Simulation summary

1. monoclinic InGa₃AlN₅ in Cm, +2% axial strain in the [100] direction: PBE electron band mass 0.14 m_0